Computed values

[r²SCAN] Rh2MnLa2 in Immm, No. 71: C55 = 6.3 GPa
[r2SCAN+U] MnZnAsO6 in P-31c, No. 163: C44 = 33.2 GPa
[r²SCAN] GaMn3Cr2 in P4/mmm, No. 123 (remark: elastically unstable): C11 = 71.5 GPa
[r²SCAN] TiCo2Al5 in I4/mmm: C11 = 264 GPa, C12 = 83.9 GPa, C13 = 89.1 GPa, C33 = 221 GPa, C44 = 115 GPa, C66 = 134 GPa
[r2SCAN+rVV10] Ta2Sb5S12 in C2/m, No. 12: C25 = 0.3 GPa
[r²SCAN] Ca2Ni4IrSb3 in P-4m2: C44 = 16.8 GPa
[r²SCAN] CrCo2Te6 in R3, No. 146: C14 = 2.3 GPa
[r²SCAN] ZnMn2C in R-3m, No. 166: C12 = 30.7 GPa
[r2SCAN+rVV10] VTaCSe2 in P3m1, No. 156: C14 = 0.1 GPa
[r²SCAN] Ba4ScIr3O12 in R-3m: C44 = 22.1 GPa, C14 = 5.2 GPa
[r²SCAN] AlY5 in P4/mmm, No. 123: C66 = 19.3 GPa
[r²SCAN] BaIn8 in I4/mmm: C66 = 4.2 GPa